Simulation summary

GGA-PBEsol predicts that Sr-doped polar orthorhombic ZrO₂ (Pca2₁) with Sr on 6.25% of cation sites and charge-compensating vacancies on 3.12% of O sites ((001) film, -2% biaxial strain, Zr₃₀Sr₂O₆₂ SQS cell, homogeneous polarization switching via Pbcm with O crossing the cation planes) (remark: not checked against measurements) has a polarisation switching barrier of 106.6 meV per formula unit, a relative energy of the reversed state (initial state = 0, dopants not redistributed) of 0.0 meV per formula unit and a spontaneous polarisation along c, taken as half the switched charge of 61.1 μC cm⁻².
r2SCAN+rVV10 predicts that HfO₂:Sn (Pca2₁, Sn on 6.25% of cation sites) ((001) film, -2% biaxial strain, Hf₃₀Sn₂O₆₄ SQS cell, homogeneous polarization switching via Pbcm with O crossing the cation planes) (remark: not checked against measurements) has a polarisation switching barrier of 143.8 meV per formula unit, a relative energy of the reversed state (initial state = 0, dopants not redistributed) of 0.2 meV per formula unit and a spontaneous polarisation along c, taken as half the switched charge of 67.8 μC cm⁻².
DFT-LDA predicts that wurtzite-type AlN with calcium substituted on 8.33% and hafnium on 8.33% of the cation sites ((0001)-oriented film at -2% biaxial strain, single Al₄₀Ca₄Hf₄N₄₈ special quasirandom structure, lowest unconstrained polarization-switching path found for 48 formula units) (remark: not checked against measurements) has a polarisation switching barrier of 80.6 meV per formula unit.
r²SCAN gives wurtzite-type GaN with zinc substituted on 16.7% and zirconium on 16.7% of the cation sites ((0001) film, 0% biaxial strain, Ga₃₂Zn₈Zr₈N₄₈ SQS cell, homogeneous polarization switching via the h-BN-like structure) (remark: not checked against measurements) a polarisation switching barrier of 360.3 meV per formula unit, a relative energy of the reversed state (initial state = 0, dopants not redistributed) of -3.8 meV per formula unit and a spontaneous polarisation along c, taken as half the switched charge of 121.0 μC cm⁻².
DFT-LDA predicts that polar orthorhombic (Pca21) HfO2 with Cr on 12.5% of the cation sites and compensating vacancies on 3.12% of the O sites (stress-free, one quasi-random Hf28Cr4O62 cell, uniform polarization reversal with oxygen crossing the cation planes, through Pbcm) (remark: not checked against measurements; includes an atom's hop to another site) has a polarisation switching barrier of 165.4 meV per formula unit, a relative energy of the reversed state (initial state = 0, dopants not redistributed) of 22.2 meV per formula unit and a spontaneous polarisation along c, taken as half the switched charge of 75.1 μC cm⁻².
r²SCAN gives wurtzite GaN with Be on 25% of the cation sites and Sn on 25% of the cation sites (stress-free, one quasi-random Ga24Be12Sn12N48 cell, uniform polarization reversal through the layered hexagonal structure) (remark: not checked against measurements) a polarisation switching barrier of 352.5 meV per formula unit, a relative energy of the reversed state (initial state = 0, dopants not redistributed) of 12.3 meV per formula unit and a spontaneous polarisation along c, taken as half the switched charge of 131.8 μC cm⁻².
DFT-LDA gives wz-ZnO with a cation-site Be concentration of 8.33% ((0001)-oriented film at 0% biaxial strain, single Zn₄₄Be₄O₄₈ special quasirandom structure, lowest unconstrained polarization-switching path found for 48 formula units) (remark: not checked against measurements) a polarisation switching barrier of 64.3 meV per formula unit.
HSE06 on r2SCAN+rVV10 geometries gives polar orthorhombic (Pca21) HfO₂ with Y on 3.12% of the cation sites and P on 3.12% of the cation sites (stress-free, one Hf₃₀YPO₆₄ SQS, homogeneous ferroelectric reversal along the tetragonal-mediated path) (remark: not checked against measurements; probably an upper bound) a polarisation switching barrier of 27.6 meV per formula unit.
GGA-PBEsol gives wurtzite-type AlN with gallium substituted on 4.17% and lanthanum on 4.17% of the cation sites (cell relaxed to zero stress, single Al₄₄Ga₂La₂N₄₈ SQS, all units switched together via the layered hexagonal phase) (remark: not checked against measurements) a polarisation switching barrier of 233.6 meV per formula unit, a relative energy of the reversed state (initial state = 0, dopants not redistributed) of 1.1 meV per formula unit and a spontaneous polarisation along c, taken as half the switched charge of 130.3 μC cm⁻².
r²SCAN predicts that wurtzite-type AlN with magnesium substituted on 16.7% and hafnium on 16.7% of the cation sites ((0001)-oriented film at +3% biaxial strain, single Al₃₂Mg₈Hf₈N₄₈ special quasirandom structure, lowest unconstrained polarization-switching path found for 48 formula units) (remark: not checked against measurements) has a polarisation switching barrier of 46.6 meV per formula unit.
r²SCAN predicts that wurtzite AlN with Ca on 8.33% of the cation sites and Ti on 8.33% of the cation sites ((0001) film at -2% biaxial strain, one quasi-random Al40Ca4Ti4N48 cell, lowest unconstrained path found for polarization reversal in 48 formula units) (remark: not checked against measurements) has a polarisation switching barrier of 84.7 meV per formula unit.
GGA-PBEsol gives Ce-substituted wurtzite Zn₀.₆₇Mg₀.₃₃O (cation-site fraction 4.17%) with compensating cation vacancies (cation-site fraction 4.17%) (cell relaxed to zero stress, single Zn₂₈Mg₁₆Ce₂O₄₈ SQS, all units switched together via the layered hexagonal phase) (remark: not checked against measurements) a polarisation switching barrier of 41.1 meV per formula unit, a relative energy of the reversed state (initial state = 0, dopants not redistributed) of -5.8 meV per formula unit and a spontaneous polarisation along c, taken as half the switched charge of 70.7 μC cm⁻².
r2SCAN+rVV10 predicts that wurtzite-type AlN with boron substituted on 8.33% and lanthanum on 8.33% of the cation sites (σ = 0, Al₄₀B₄La₄N₄₈ SQS (one configuration), lowest path found for P reversal of 48 f.u., no constraint on the path) (remark: not checked against measurements) has a polarisation switching barrier of 56.2 meV per formula unit.
HSE06 on r2SCAN+rVV10 geometries predicts that wurtzite-type AlN with lithium substituted on 4.17% and hafnium on 8.33% of the cation sites (σ = 0, Al₄₂Hf₄Li₂N₄₈ SQS (one configuration), lowest path found for P reversal of 48 f.u., no constraint on the path) (remark: not checked against measurements) has a polarisation switching barrier of 68.8 meV per formula unit.
r2SCAN+rVV10 gives S-substituted polar orthorhombic HfO₂ (Pca2_1) with S on 3.12% of the anion sites (polarization flipped uniformly in a stress-free Hf₃₂O₆₂S₂ cell, Pbcm route with oxygen moving to the other side of the cation planes) (remark: not checked against measurements) a polarisation switching barrier of 118.8 meV per formula unit, a relative energy of the reversed state (initial state = 0, dopants not redistributed) of 0.1 meV per formula unit and a spontaneous polarisation along c, taken as half the switched charge of 61.1 μC cm⁻².
r²SCAN gives Mg-doped polar orthorhombic Hf₀.₅Zr₀.₅O₂ (Pca2₁) with Mg on 6.25% of cation sites and charge-compensating vacancies on 3.12% of O sites ((001) film with εxx = εyy = +2% in the film plane, one Hf₁₅Zr₁₅Mg₂O₆₂ SQS supercell, homogeneous reversal, former spacer layers carrying the polarization afterwards and former polar layers acting as spacers) (remark: not checked against measurements) a polarisation switching barrier of 28.4 meV per formula unit, a relative energy of the reversed state (initial state = 0, dopants not redistributed) of 24.3 meV per formula unit and a spontaneous polarisation along c, taken as half the switched charge of 37.6 μC cm⁻².